Calculated properties

ordered Mg0.25Hg0.25Zn0.5S (P3m1) | WC | calculated E_g 0.86 eV
Ge2MoNbSi2 (Amm2) | HSE03 | density of electronic states g(E) within roughly 0.2 eV on either side of the Fermi level 0.255 states/eV per atom